YCu2P2 [#164]; GGA-PBEsol; volume 16.3 Å³ per atom
TiRuRhIn [#216]; PET-MAD-S 1.6 (machine-learned potential); volume 15.4 Å³ per atom